We ran HSE06 on the phosphorus vacancy in CuPt-ordered Ga₂AsP (remark: further charges may be stable) and found that its (+/0) level relative to the valence band maximum is 0.74 eV, its (+/0) level's depth below the conduction band minimum is 1.11 eV, its (0/-) level relative to the valence band maximum is 0.80 eV, its (0/-) level's depth below the conduction band minimum is 1.05 eV, its (-/3-) level relative to the valence band maximum is 1.17 eV and its (-/3-) level's depth below the conduction band minimum is 0.68 eV.
When the sulfur vacancy in Zn₂TeS (#8) (2a site at (0.92, 0, 0.28)) is calculated with HSE06, the (2+/0) level relative to the valence band maximum is 0.93 eV, the (2+/0) level's depth below the conduction band minimum is 1.17 eV, the (0/2-) level relative to the valence band maximum is 1.62 eV and the (0/2-) level's depth below the conduction band minimum is 0.48 eV.
When Y on Hf's site next to interstitial Li in monoclinic HfO2 (P21/c) is calculated with HSE06 (remark: some electrons of Y_Hf–Li_i(-2) may be the host's own), the (0/2-) level relative to the valence band maximum is 5.61 eV and the (0/2-) level's depth below the conduction band minimum is 0.08 eV.
We ran r²SCAN with HSE06 band edges on a hydrogen interstitial defect in ecandrewsite (ZnTiO₃) (remark: further charges may be stable) and found that its (+/-) level relative to the valence band maximum is 3.90 eV and its (+/-) level's depth below the conduction band minimum is 0.87 eV.
We ran r²SCAN with HSE06 band edges on a fluorine dopant on a sulfur site in Cu₂MgSiS₄ (#121) and found that its (+/-) level relative to the valence band maximum is 1.70 eV and its (+/-) level's depth below the conduction band minimum is 1.27 eV.
We ran HSE06 on Mo on In's site next to Zn on In's site in bixbyite In2O3 (Ia-3) and found that its (2+/+) level relative to the valence band maximum is 1.98 eV and its (2+/+) level's depth below the conduction band minimum is 0.63 eV.
When a carbon dopant on an oxygen site in α-NdB₃O₆ (8f site at (0.1, 0.31, 0.99)) is calculated with HSE06 (remark: further charges may be stable; 4f levels left out), the (-/2-) level relative to the valence band maximum is 3.99 eV and the (-/2-) level's depth below the conduction band minimum is 3.39 eV.
We ran r²SCAN+rVV10 with HSE06 band edges on O on Br's site in Nb3SBr7 (P3m1) (site 3d at 0.83 0.17 0.73) and found that its (+/0) level relative to the valence band maximum is 0.38 eV, its (+/0) level's depth below the conduction band minimum is 1.23 eV, its (0/-) level relative to the valence band maximum is 1.22 eV and its (0/-) level's depth below the conduction band minimum is 0.39 eV.